Calculated properties

Calculations on Nb5CoRu5Pt (Imm2, No. 44) with DFT (r2SCAN) yield a mean bond length at the Co site for 13-fold coordination of 2.800 Å.